Simulation summary

formula	space group	method	remark	result
BaIn2	P6/mmm	LDA	-	single-crystal elastic constant C13 25.61 GPa; single-crystal elastic constant C33 32.66 GPa; single-crystal elastic constant C44 21.20 GPa; Poisson's ratio (Voigt–Reuss–Hill average) 0.259; longitudinal sound velocity vl (polycrystalline) 3.215 km/s; polycrystalline transverse sound velocity 1.833 km/s
tetragonal In2Al2Sb3As	No. 115	GGA-PBEsol	-	single-crystal elastic constant C13 39.42 GPa; single-crystal elastic constant C33 74.76 GPa; single-crystal elastic constant C44 33.61 GPa; Poisson's ratio (Voigt–Reuss–Hill average) 0.283; HV (empirical estimate) 3.946 GPa; longitudinal sound velocity vl (polycrystalline) 4.160 km/s
tetragonal Sc2RuCo	No. 123	GGA-PBEsol	-	single-crystal elastic constant C13 85.75 GPa; single-crystal elastic constant C33 253.6 GPa; single-crystal elastic constant C44 55.09 GPa; direction-averaged Drude plasma frequency 5.208 eV; Drude plasma frequency for light polarized in the basal plane 5.156 eV; ħω_p,c 5.312 eV
tetragonal LiGaS2 (lithium thiogallate)	No. 122	rev-vdW-DF2	-	single-crystal elastic constant C13 39.77 GPa; single-crystal elastic constant C33 63.91 GPa; single-crystal elastic constant C44 33.74 GPa; Poisson's ratio (Voigt–Reuss–Hill average) 0.294; longitudinal sound velocity vl (polycrystalline) 5.052 km/s; polycrystalline transverse sound velocity 2.728 km/s
rhombohedral YSnN2	No. 166	HSE	-	single-crystal elastic constant C13 99.19 GPa; single-crystal elastic constant C33 278.1 GPa; single-crystal elastic constant C44 53.91 GPa; Poisson's ratio (Voigt–Reuss–Hill average) 0.294; longitudinal sound velocity vl (polycrystalline) 5.884 km/s; polycrystalline transverse sound velocity 3.178 km/s
tetragonal ordered MgS0.2Te0.8	No. 82	GGA-PBEsol	-	single-crystal elastic constant C13 34.79 GPa; single-crystal elastic constant C33 49.20 GPa; single-crystal elastic constant C44 18.12 GPa; Poisson's ratio (Voigt–Reuss–Hill average) 0.356; longitudinal sound velocity vl (polycrystalline) 3.978 km/s; polycrystalline transverse sound velocity 1.882 km/s
tetragonal LuMgTi4Co6	No. 139	GGA-PBEsol	-	single-crystal elastic constant C13 120.5 GPa; single-crystal elastic constant C33 211.6 GPa; single-crystal elastic constant C44 60.43 GPa; maximum atom-resolved spin moment 0.111 μ_B; Poisson's ratio (Voigt–Reuss–Hill average) 0.336; longitudinal sound velocity vl (polycrystalline) 5.397 km/s
tetragonal CrFe2Pd2	No. 139	GGA-PBEsol	doubtful	single-crystal elastic constant C13 169.9 GPa; single-crystal elastic constant C33 253.6 GPa; single-crystal elastic constant C44 110.9 GPa; maximum atom-resolved spin moment 2.162 μ_B; Poisson's ratio (Voigt–Reuss–Hill average) 0.321; longitudinal sound velocity vl (polycrystalline) 5.418 km/s
tetragonal BaRhCoSb2	No. 119	HSE	-	single-crystal elastic constant C13 37.42 GPa; single-crystal elastic constant C33 70.09 GPa; single-crystal elastic constant C44 37.26 GPa; maximum atom-resolved spin moment 1.952 μ_B; Poisson's ratio (Voigt–Reuss–Hill average) 0.254; longitudinal sound velocity vl (polycrystalline) 3.731 km/s
trigonal ordered Ga0.625In0.375P	No. 156	GGA-PBEsol	-	single-crystal elastic constant C13 37.20 GPa; single-crystal elastic constant C33 167.4 GPa; single-crystal elastic constant C44 33.71 GPa; Poisson's ratio (Voigt–Reuss–Hill average) 0.267; HV (empirical estimate) 6.293 GPa; longitudinal sound velocity vl (polycrystalline) 5.442 km/s
CaLaAsTe	R3m	r²SCAN	-	single-crystal elastic constant C13 33.12 GPa; single-crystal elastic constant C33 80.91 GPa; single-crystal elastic constant C44 36.90 GPa; Poisson's ratio (Voigt–Reuss–Hill average) 0.240; longitudinal sound velocity vl (polycrystalline) 4.297 km/s; polycrystalline transverse sound velocity 2.513 km/s
tetragonal TiPd2Sn	No. 123	GGA-PBEsol	-	single-crystal elastic constant C13 116.1 GPa; single-crystal elastic constant C33 179.0 GPa; single-crystal elastic constant C44 42.77 GPa; direction-averaged Drude plasma frequency 4.181 eV; Drude plasma frequency for light polarized in the basal plane 4.738 eV; ħω_p,c 2.749 eV
trigonal KTlO2	No. 164	GGA-PBEsol	-	single-crystal elastic constant C13 27.69 GPa; single-crystal elastic constant C33 172.1 GPa; single-crystal elastic constant C44 16.58 GPa; Poisson's ratio (Voigt–Reuss–Hill average) 0.332; longitudinal sound velocity vl (polycrystalline) 4.022 km/s; polycrystalline transverse sound velocity 2.017 km/s
Mg3Cd4S5Se2	R3m	GGA-PBEsol	-	single-crystal elastic constant C13 40.38 GPa; single-crystal elastic constant C33 87.57 GPa; single-crystal elastic constant C44 14.34 GPa; Poisson's ratio (Voigt–Reuss–Hill average) 0.366; longitudinal sound velocity vl (polycrystalline) 4.418 km/s; polycrystalline transverse sound velocity 2.032 km/s
tetragonal Al4PAs2Sb	No. 121	GGA-PBEsol	-	single-crystal elastic constant C13 53.37 GPa; single-crystal elastic constant C33 103.2 GPa; single-crystal elastic constant C44 48.98 GPa; Poisson's ratio (Voigt–Reuss–Hill average) 0.273; HV (empirical estimate) 5.677 GPa; longitudinal sound velocity vl (polycrystalline) 5.782 km/s
tetragonal Mg2CoPtCu4	No. 139	GGA-PBEsol	not the ground state	single-crystal elastic constant C13 120.8 GPa; single-crystal elastic constant C33 187.8 GPa; single-crystal elastic constant C44 102.1 GPa; maximum atom-resolved spin moment 0.999 μ_B; Poisson's ratio (Voigt–Reuss–Hill average) 0.302; longitudinal sound velocity vl (polycrystalline) 4.972 km/s
tetragonal TaRhNi2	No. 123	GGA-PBEsol	-	single-crystal elastic constant C13 186.8 GPa; single-crystal elastic constant C33 372.8 GPa; single-crystal elastic constant C44 157.3 GPa; direction-averaged Drude plasma frequency 2.856 eV; Drude plasma frequency for light polarized in the basal plane 2.861 eV; ħω_p,c 2.846 eV
rhombohedral HfOHI	No. 166	rVV10	-	single-crystal elastic constant C13 15.48 GPa; single-crystal elastic constant C33 64.79 GPa; single-crystal elastic constant C44 9.70 GPa; Poisson's ratio (Voigt–Reuss–Hill average) 0.302
trigonal HgAlSI	No. 156	GGA-PBEsol	doubtful: it relaxed to a cell whose proportions differ from the given one's by over 8%	single-crystal elastic constant C13 5.04 GPa; single-crystal elastic constant C33 18.84 GPa; single-crystal elastic constant C44 4.01 GPa; Poisson's ratio (Voigt–Reuss–Hill average) 0.266
trigonal In3Al3Sb2As4	No. 156	HSE	-	single-crystal elastic constant C13 31.48 GPa; single-crystal elastic constant C33 117.6 GPa; single-crystal elastic constant C44 28.82 GPa; Poisson's ratio (Voigt–Reuss–Hill average) 0.268; HV (empirical estimate) 4.939 GPa; longitudinal sound velocity vl (polycrystalline) 4.624 km/s
rhombohedral B3N2As	No. 155	GFN1-xTB (tight binding)	doubtful: it relaxed to a cell whose proportions differ from the given one's by over 8%	single-crystal elastic constant C13 16.78 GPa; single-crystal elastic constant C33 47.43 GPa; single-crystal elastic constant C44 3.84 GPa; Poisson's ratio (Voigt–Reuss–Hill average) 0.270
rhombohedral Na2NiO2	No. 166	GGA-PBEsol	-	single-crystal elastic constant C13 6.49 GPa; single-crystal elastic constant C33 53.14 GPa; single-crystal elastic constant C44 1.16 GPa; maximum atom-resolved spin moment 1.002 μ_B; Poisson's ratio (Voigt–Reuss–Hill average) 0.396
tetragonal ScRhCu2	No. 123	GGA-PBEsol	-	single-crystal elastic constant C13 115.4 GPa; single-crystal elastic constant C33 225.6 GPa; single-crystal elastic constant C44 96.60 GPa; Poisson's ratio (Voigt–Reuss–Hill average) 0.314; longitudinal sound velocity vl (polycrystalline) 5.407 km/s; polycrystalline transverse sound velocity 2.818 km/s
K2AlO2F	P-3m1	GGA-PBEsol	-	single-crystal elastic constant C13 43.74 GPa; single-crystal elastic constant C33 226.4 GPa; single-crystal elastic constant C44 52.71 GPa; Poisson's ratio (Voigt–Reuss–Hill average) 0.273; longitudinal sound velocity vl (polycrystalline) 6.913 km/s; polycrystalline transverse sound velocity 3.865 km/s
tetragonal EuVNiAs2	No. 119	r²SCAN	-	single-crystal elastic constant C13 52.33 GPa; single-crystal elastic constant C33 76.78 GPa; single-crystal elastic constant C44 27.09 GPa; maximum atom-resolved spin moment 6.862 μ_B; Poisson's ratio (Voigt–Reuss–Hill average) 0.296; longitudinal sound velocity vl (polycrystalline) 4.001 km/s
tetragonal W2IrRu	No. 123	r²SCAN	-	single-crystal elastic constant C13 251.3 GPa; single-crystal elastic constant C33 535.7 GPa; single-crystal elastic constant C44 198.5 GPa; Poisson's ratio (Voigt–Reuss–Hill average) 0.291; longitudinal sound velocity vl (polycrystalline) 5.537 km/s; polycrystalline transverse sound velocity 3.008 km/s
Au2SnSb	R-3m	HSE	-	single-crystal elastic constant C13 78.90 GPa; single-crystal elastic constant C33 89.82 GPa; single-crystal elastic constant C44 36.00 GPa; Poisson's ratio (Voigt–Reuss–Hill average) 0.409; longitudinal sound velocity vl (polycrystalline) 3.024 km/s; polycrystalline transverse sound velocity 1.184 km/s
tetragonal CsBe4P3	No. 123	GGA-PBEsol	-	single-crystal elastic constant C13 25.63 GPa; single-crystal elastic constant C33 89.86 GPa; single-crystal elastic constant C44 40.19 GPa; Poisson's ratio (Voigt–Reuss–Hill average) 0.189; longitudinal sound velocity vl (polycrystalline) 5.925 km/s; polycrystalline transverse sound velocity 3.668 km/s
VMoSe3Te	P3m1	rVV10	-	single-crystal elastic constant C13 15.40 GPa; single-crystal elastic constant C33 49.95 GPa; single-crystal elastic constant C44 11.60 GPa; maximum atom-resolved spin moment 0.927 μ_B; Poisson's ratio (Voigt–Reuss–Hill average) 0.261
hexagonal SrMgOTe	No. 186	HISS	-	single-crystal elastic constant C13 31.10 GPa; single-crystal elastic constant C33 75.25 GPa; single-crystal elastic constant C44 27.99 GPa; Poisson's ratio (Voigt–Reuss–Hill average) 0.276; longitudinal sound velocity vl (polycrystalline) 4.398 km/s; polycrystalline transverse sound velocity 2.445 km/s
tetragonal CsNaHgTe2	No. 119	GGA-PBEsol	-	single-crystal elastic constant C13 11.87 GPa; single-crystal elastic constant C33 25.09 GPa; single-crystal elastic constant C44 9.43 GPa; Poisson's ratio (Voigt–Reuss–Hill average) 0.266; longitudinal sound velocity vl (polycrystalline) 2.351 km/s; polycrystalline transverse sound velocity 1.327 km/s
Al2CO	R-3m	GGA-PBEsol	-	single-crystal elastic constant C13 84.74 GPa; single-crystal elastic constant C33 406.4 GPa; single-crystal elastic constant C44 108.2 GPa; Poisson's ratio (Voigt–Reuss–Hill average) 0.229; longitudinal sound velocity vl (polycrystalline) 10.35 km/s; polycrystalline transverse sound velocity 6.135 km/s